First-principles data

Q: What does r2SCAN+rVV10 give for Cl substituting for P (6-fold site) in TiCo6P4 in P-6m2 (1 in 12)?
A: The density of electronic states g(E) within roughly 0.4 eV on either side of the Fermi level is 0.806 states/eV per atom.

Task: estimate the SevenNet-l3i5+D3(BJ) (machine-learned potential) result for a neutral vacancy on the sulfur sublattice (site 6 of 8) in ordered Hf0.5Zr0.25Ti0.25S2 in #156 (36-atom supercell, referenced to the pure elements).
Answer: defect formation enthalpy ΔH_f 2.03 eV